{"compound": "YScC", "space_group": "P2/m, monoclinic", "system": "+2.4% uniaxial strain along [010], other dimensions held", "method": "PET-OMat-S (machine-learned potential)", "frequency of the lowest Γ-point optical mode (negative values denote imaginary frequencies) [cm-1]": 122.0}